DFT results

## Li3Ag2Cu intermetallic (space group Amm2, No. 38)
HSE06 results
remark: doubtful: the cell and its end members may not have kept one structure
mixing enthalpy with respect to Amm2 Ag5Cu and Amm2 Li5Cu: -133.6 meV/atom

## Li4AgCu intermetallic (space group Amm2, No. 38)
HISS results
remark: doubtful: the cell and its end members may not have kept one structure
mixing enthalpy with respect to Amm2 Ag5Cu and Amm2 Li5Cu: -85.99 meV/atom